Crystal; Case; Functional; Remark; ΔE of the final state (reference: passivated site alone at q = 0 and free NH₃) [eV]
near-interface Si dangling bond with three O back-bonds at SiO₂/Si-strained Si₀.₇₅Ge₀.₂₅(110); 4.3 Å into the amorphous SiO2 from interface 2, total charge 0, reaction: Si-H + NH3 → Si-NH2 + H2; HISS; "one path at one site in one model; an end point may not be fully relaxed; may include a change elsewhere in the stack; the path dips below its end; not checked against measurements"; 0.12